Simulation summary

Compound  Symmetry  System  Theory  Remark  Result
Al2Ge2O7  C2/c  -  r2SCAN meta-GGA  -  percent change in lattice parameter a per 1% change in volume 0.59; per cent change in b-axis length for a unit-cell volume change of 1 per cent 0.21; percent expansion of the c axis for 1% volume expansion 0.23
Ag2CdO4  I41/a  electron transport  HSE06 with spin–orbit coupling  -  Seebeck coefficient at 600 K and a carrier concentration of 1e+18 cm⁻³ -657 uV/K; Seebeck coefficient at 600 K and a carrier concentration of 1e+19 cm⁻³ -459 uV/K; Seebeck coefficient at 600 K and a carrier concentration of 1e+20 cm⁻³ -264 uV/K; Seebeck coefficient at 600 K and a carrier concentration of 1e+21 cm⁻³ -100 uV/K
A15 Cr3Ir  -  -  r2SCAN meta-GGA  -  Cr RMS displacement per axis at 0 K 0.040 Å; Ir RMS displacement per axis at 0 K 0.028 Å
β-silver gallate  -  -  r2SCAN with spin–orbit coupling  The undoped crystal's own electrons and holes change the coefficient by 10 μV/K or more up to 10¹⁹ per cm³ at 600 K and up to 10²⁰ at 900 K, and the second set's often at heavier doping and lower temperature too. Those values, of which some even have their sign reversed, hang on the gap, and on giving electrons and holes the same relaxation time. r2SCAN usually makes a gap too narrow. HSE06 gives these bands a gap of 1.78 eV; The holes are so heavy that they may hop rather than move in bands, which the calculation assumes  thermopower S (undoped, T = 600 K) -458 uV/K; thermopower S (undoped, T = 900 K) -305 uV/K
Ag2CdSiSe2S2  C2  -  HSE06 with spin–orbit coupling  -  thermopower S (undoped, T = 900 K) -693 uV/K
Sr3PtO6  R-3  -  r2SCAN meta-GGA  -  E_form -2.1 eV atom⁻¹
HT-lithium cobalt dioxide  -  -  r2SCAN+U  -  electronic dielectric constant 5.29; ionic dielectric constant 6.96; index of refraction 2.30; optical anisotropy Δn 0.553; normal-incidence reflectance below the band gap 0.155; αel 4.47 Å³ per formula unit
MgP4O11  P21/c  -  r2SCAN meta-GGA  -  static relative permittivity 5
Zr2Ni2InBi  I-42d  -  r2SCAN meta-GGA  -  Zr c-axis RMS displacement at 298 K 0.067 Å; r.m.s. amplitude of thermal vibration of Zr transverse to the c-axis at T = 298 K 0.067 Å; Ni c-axis RMS displacement at 298 K 0.071 Å; r.m.s. amplitude of thermal vibration of Ni transverse to the c-axis at T = 298 K 0.071 Å; In c-axis RMS displacement at 298 K 0.069 Å; r.m.s. amplitude of thermal vibration of In transverse to the c-axis at T = 298 K 0.071 Å
NdTl3  Pm-3m  -  r2SCAN meta-GGA  -  total e–ph coupling constant 0.57; share of the total EPC constant due to the three lowest-frequency phonon branches 30 %; superconducting critical temperature Tc in the absence of 4f moments 1.0 K; anisotropic superconducting Tc neglecting 4f magnetic moments 1.1 K; Tc (McMillan, no 4f moments) 1.2 K; Tc (Allen-Dynes, no 4f moments) 1.2 K
KNaNdTaO5  P4/nmm  -  r2SCAN meta-GGA  -  dimensionless Fröhlich coupling strength for electrons 3.79; stabilisation energy of the electron polaron 199 meV; effective mass of the electron polaron 2.2 mₑ; Fröhlich coupling constant α for holes 6.36; mean polar LO phonon energy 50 meV
BaZnBi2  I4/mmm  valence-band holes  r2SCAN with spin–orbit coupling  The undoped crystal's own electrons and holes change the coefficient by 10 μV/K or more up to 10²⁰ per cm³ at 300 K, up to 10²¹ at 600 K and up to 10²¹ at 900 K, and the second set's often at heavier doping and lower temperature too. Those values, of which some even have their sign reversed, hang on the overlap, and on giving electrons and holes the same relaxation time. r2SCAN can close a real gap. HSE06 gives these bands no gap  peak thermoelectric power factor per relaxation time at 300 K 16 ×10¹⁰ W/(m K² s); peak thermoelectric power factor per relaxation time at 600 K 24 ×10¹⁰ W/(m K² s); peak thermoelectric power factor per relaxation time at 900 K 15 ×10¹⁰ W/(m K² s)
BaB2S4  Cc  -  r2SCAN meta-GGA  -  averaged Ba self-IFC 53 N/m; averaged B self-IFC 287 N/m; averaged S self-IFC 199 N/m
Cr2VS4  C2/m  -  r2SCAN meta-GGA  -  magnetic moment per atom 0.0 μB per atom
CaAg2SiTe4  I-42m  electron transport  HSE06 with spin–orbit coupling  -  Seebeck coefficient at 900 K and a carrier concentration of 1e+18 cm⁻³ -647 uV/K; Seebeck coefficient at 900 K and a carrier concentration of 1e+19 cm⁻³ -450 uV/K; Seebeck coefficient at 900 K and a carrier concentration of 1e+20 cm⁻³ -263 uV/K; Seebeck coefficient at 900 K and a carrier concentration of 1e+21 cm⁻³ -107 uV/K
Cm6HfO12  R-3  at 600 K  r2SCAN meta-GGA  -  lattice thermal conductivity κL in the a direction 2.8 W/(m K); phonon thermal conductivity along b 2.8 W/(m K); κL along c 2.9 W/(m K)
LaAg2BiS4  P2/m  -  r2SCAN with spin–orbit coupling  The undoped crystal's own electrons and holes change the coefficient by 10 μV/K or more up to 10¹⁹ per cm³ at 900 K, and the second set's often at heavier doping and lower temperature too. Those values hang on the gap, and on giving electrons and holes the same relaxation time. r2SCAN usually makes a gap too narrow. HSE06 gives these bands a gap of 1.05 eV  intrinsic carrier concentration at 600 K 4.5e+16 cm^-3; intrinsic carrier concentration at 900 K 1.2e+18 cm^-3
K2OsO2(OH)4  I4/mmm  -  r2SCAN meta-GGA  has imaginary modes  most imaginary phonon frequency -960 cm^-1; maximum phonon wavenumber 3872 cm^-1; maximum ωLO(Γ) 3849 cm^-1
C16H8Cl2Cu2N4O2  P-1  electrons  HSE06 with spin–orbit coupling  The electrons are so heavy that they may hop rather than move in bands, which the calculation assumes  Seebeck coefficient at 900 K and a carrier concentration of 1e+18 cm⁻³ 329 uV/K; Seebeck coefficient at 900 K and a carrier concentration of 1e+19 cm⁻³ 100 uV/K; Seebeck coefficient at 900 K and a carrier concentration of 1e+20 cm⁻³ -300 uV/K; Seebeck coefficient at 900 K and a carrier concentration of 1e+21 cm⁻³ -114 uV/K
BaCuTeF  P4/nmm  electron transport  r2SCAN with spin–orbit coupling  -  Seebeck coefficient at 900 K and a carrier concentration of 1e+18 cm⁻³ -524 uV/K; Seebeck coefficient at 900 K and a carrier concentration of 1e+19 cm⁻³ -332 uV/K; Seebeck coefficient at 900 K and a carrier concentration of 1e+20 cm⁻³ -149 uV/K
BaCr5S8  C2/m  -  r2SCAN meta-GGA  -  closest Cr–S contact distance 2.37 Å; closest Ba–S contact distance 3.23 Å
Ba3In(BO3)3  R-3  at T = 600 K  r2SCAN meta-GGA  -  cubic anharmonicity of the forces at classical thermal amplitudes as a percentage of the harmonic term 19; percentage contribution of four-phonon processes to the scattering of heat-carrying phonons 10; coherences' conductivity κC as a percentage of total lattice thermal conductivity 30
CuAlHfS4  Imma  electron transport  HSE06 with spin–orbit coupling  -  Seebeck coefficient at 900 K and a carrier concentration of 1e+18 cm⁻³ -516 uV/K; Seebeck coefficient at 900 K and a carrier concentration of 1e+19 cm⁻³ -328 uV/K; Seebeck coefficient at 900 K and a carrier concentration of 1e+20 cm⁻³ -162 uV/K
LaUO2Cl2  P4mm  at T = 600 K  r2SCAN+U  -  lattice thermal conductivity along the a axis within a single 100 nm grain 2.1 W/(m K); lattice thermal conductivity along the b axis within a single 100 nm grain 2.1 W/(m K); c-axis κph within one 100 nm crystallite 0.73 W/(m K)